DFT results

With r²SCAN, we obtain for La2CuInSe5 (Cmc2_1, #36) a shear modulus G of 30.1 GPa, a Young modulus of 79.1 GPa, a ν of 0.31, a mass density of 6.42 g/cc, a bulk modulus −V(∂P/∂V) of 69.9 GPa and a universal anisotropy factor AU of 0.12.

With r2SCAN+rVV10, we obtain for CeSnCl6 (P-31c, #163) a mean atoms-in-molecules (AIM) charge on Ce of 2.20 e, a mean atoms-in-molecules (AIM) charge on Sn of 1.45 e and a mean atoms-in-molecules (AIM) charge on Cl of -0.61 e.

Calculations on BiAlV2O8 (P-3m1) with r²SCAN yield a DOS effective mass md* of the conduction band of 5.3 m_0, an effective conduction band density of states (300 K) of 3.1e+20 cm^-3, an energy distance from the lowest conduction band to the next of 0.00 eV, an effective mass of holes of 1.6 m_0, a valence band DOS mass of 3.9 m_0 and an effective valence band density of states (300 K) of 2e+20 cm^-3.

With r²SCAN, we obtain for Ca2Cu3AlSi4 (P-4m2) an absorption cross section per particle volume (C_abs/V) for a small sphere immersed in water, 400 to 700 nm of 12 μm²/μm³ and an absorption cross section per particle volume (C_abs/V) for a small sphere immersed in water, 700 to 1350 nm of 7.9 μm²/μm³.

With r2SCAN+rVV10, we obtain for CH8AsN3O4 (P2_1/c, #14) a minimum hydrogen–oxygen bond distance d_min of 1.00 angstrom, a minimum hydrogen–nitrogen bond distance d_min of 1.01 angstrom, a minimum carbon–nitrogen bond distance d_min of 1.33 angstrom and a minimum arsenic–oxygen bond distance d_min of 1.66 angstrom.

With r²SCAN, we obtain for BaAg4Zn2 (I4/mmm, #139) a mean atoms-in-molecules (AIM) charge on Ba of 1.21 e, a mean atoms-in-molecules (AIM) charge on Ag of -0.36 e and a mean atoms-in-molecules (AIM) charge on Zn of 0.12 e.

With r²SCAN, we obtain for Sc5Pd4Ag (P4/mmm) a real dielectric function ε1(633 nm) of -4.6 and an ε2 at 633 nm of 5.4.

Calculations on C12H18Br6 (P-1, #2) with r2SCAN+rVV10 yield an average Bader volume per C atom of 7.8 Å^3, an average Bader volume per H atom of 5.9 Å^3 and an average Bader volume per Br atom of 35.6 Å^3.